Simulation summary

r2SCAN+rVV10 predicts that the reaction Si-Si + H2S → Si-SH + H-Si of one molecule with one Si-Si bond in amorphous Si:H at 10 at.% H concentration (cell composition H12Si108) (at one 2.39 Å bond picked for a low transition state, with the attacked Si bonded to 4 Si, and the leaving Si to 4 Si at angles of 94°, 120° and 124° to the bond, at the transition state) (remark: a learned potential made the glass; other bonds change too) has an imaginary normal-mode frequency with the remainder of the glass matrix immobilized of 934 cm-1, an internuclear distance r(Si–Si), attacked atom to leaving atom of 2.59 Å, a d(Si–S) between the attacked atom and the S from the molecule of 2.59 Å, a distance between the attacking molecule's sulfur and the transferring hydrogen of 1.77 Å and a d(Si_leaving–H_transferred) of 1.85 Å.